{"compound": "2H-molybdenum(IV) telluride", "space_group": "P6_3/mmc", "system": "Cd substituting for Mo (CdMo)", "method": "HSE06 hybrid DFT", "remark": "this charge state isn't settled", "distance from the Cd atom to its nearest neighbour, Te (charge +1) [Å]": 2.82, "displacement of the Cd atom from the lattice site (charge +1) [Å]": 0.44, "distance from the Cd atom to its nearest neighbour, Te (charge 0) [Å]": 2.85, "displacement of the Cd atom from the lattice site (charge 0) [Å]": 0.32, "distance from the Cd atom to its nearest neighbour, Te (charge -1) [Å]": 2.84, "displacement of the Cd atom from the lattice site (charge -1) [Å]": 0.21}